DFT results

Sr5Ca3Ni4 (P1)
functional: PBEsol
density of states within about 0.4 eV of the Fermi energy: 0.889 states/eV per atom
mixing energy relative to Ca2Ni and Sr2Ni in the C2/m structure: 4.082 meV/atom

Cs2MoOBr5 (I4mm), F_O center, site fraction 1/4
functional: HSE06
remark: doubtful
calculated maximum gap around the Fermi energy: 1.711 eV

Cd3Hg3S2Te4 (Pm), Sb_Te center (site 3 of 4), site fraction 1/8
functional: MACE-MPA-0 (machine-learned potential)
substitution energy: 1.2 eV

(0 1 0) TiTa2Mo surface (Immm), film 9.2 angstroms in thickness
functional: r2SCAN+SOC
density of states within about 0.2 eV of the Fermi energy: 1.008 states/eV per atom

(0 1 0) LaZn2GaGe surface (Imm2), film 6.4 angstroms in thickness
functional: HSE06
remark: doubtful: it includes the strain energy of another functional's geometry
surface energy γ: 0.9 J m⁻²

Ba2Au (I4/mmm), neutral V_Ba center, 27-atom host supercell
functional: vdW-DF2
density of states within about 0.4 eV of the Fermi energy: 0.992 states/eV per atom

magnesium iodide (P3m1), 2D sheet, 4-layer slab
functional: rVV10
ionisation energy: 6.4 eV

Mg5Rh6Bi, (010) thin film, around 13 Å thick, {110} surface in the parent cubic setting, substitutional Zn on the outermost Mg sites
functional: HSEsol
density of states within about 0.2 eV of the Fermi energy: 0.317 states/eV per atom

(1 1 0) TiNbMoAl surface (P4mm), film 4.6 angstroms in thickness
functional: HSE06
remark: doubtful: it includes the strain energy of another functional's geometry
surface energy γ: 2.3 J m⁻²

VPd7 (I4/mmm)
functional: SevenNet-l3i5 (machine-learned potential)
Hill shear modulus: 52.03 GPa
Hill-averaged Young's modulus: 140.9 GPa
elastic stiffness constant C11: 201.3 GPa
elastic stiffness constant C12: 142.6 GPa
elastic stiffness constant C13: 140.9 GPa
elastic stiffness constant C33: 193.8 GPa

Au4Cu (C2/m), neutral Au_Cu center, 30-atom host supercell
functional: HSE03
density of states within about 0.4 eV of the Fermi energy: 0.240 states/eV per atom

Ca2Cu2CoO2S2 (I4/mmm)
functional: HSE06
remark: doubtful
net magnetization: 0.3 μ_B/atom

(1 1 0) Mn3Fe4 surface (C2/m), film 11.4 angstroms in thickness
functional: HSE06
net magnetization: 3.0 μ_B/atom

SrBi2ZrO6 (R3), neutral Bi_Sr center, 40-atom host supercell
functional: r2SCAN+D3(BJ)
total spin magnetic moment of the cell: 1 μB
largest local magnetic moment (spin contribution): 0.184 μB

2H-MoTe2 (P63/mmc), Hf substituting for Mo, 1 in 8
functional: TM
remark: doubtful: it includes the strain energy of another functional's geometry
substitution energy: -0.5 eV

(11-20) HgZn4S3Te2 surface (R3m), film 4.1 angstroms in thickness
functional: r2SCAN
calculated Eg^dir: 2.531 eV

Rh4Ni2In2BC (I4/mmm)
functional: HSE03
Hill shear modulus: 60.58 GPa
Hill-averaged Young's modulus: 166.1 GPa
highest Γ-point phonon frequency of the simulation cell: 713.4 1/cm
mixing energy relative to Rh2NiInB and Rh2NiInC in the P4/mmm structure: -0.308 meV/atom
isotropic Poisson ratio (VRH): 0.371
speed of sound (longitudinal, polycrystalline): 5.419 km s⁻¹

TiHf2NbO8 (Cmmm)
functional: PBEsol
heat of formation: -3.1 eV atom⁻¹

Sc6AlN7 (R-3m), Ge_N center (site 1 of 4), Ge doping level: 4.76%
functional: r2SCAN
remark: doubtful: the moment doesn't fit the electron count, so bands are partly filled on this k-mesh
total spin magnetic moment of the cell: 0.814 μB
largest local magnetic moment (spin contribution): 0.233 μB

Fe4RhNi3 (Pmma), Pd substituting for Ni (site 3 of 3), 1 in 12
functional: PBEsol
unit-cell parameter a: 8.261 Å
length of lattice vector b: 5.074 Å
lattice parameter c: 4.366 Å
average nearest-neighbor distance at the 12-coordinate dopant site: 2.589 Å
volumetric strain based on volume per atom: 1.559 %

Ba2La4As3N2 (I4/mmm), (101) surface, 4.8 Å film
functional: PET-MAD-S 1.6 (machine-learned potential)
surface energy γ: 0.6 J m⁻²

Ba2Pd6GeAs (R-3m)
functional: PBEsol
lowest zone-center optical phonon frequency (negative if imaginary): 42.67 1/cm

CdGa4O7 (C2/c), Hg_Ga center (site 2 of 2), site fraction 1/8
functional: HSE06
calculated maximum gap around the Fermi energy: 1.663 eV
calculated E_gap (HOMO-LUMO): 1.436 eV
total spin magnetic moment of the cell: 1 μB
largest local magnetic moment (spin contribution): 0.546 μB

V5Rh4Pd (P4/mmm), Ti_V center (site 1 of 3), Ti doping level: 10%
functional: r2SCAN
density of states within about 0.4 eV of the Fermi energy: 1.050 states/eV per atom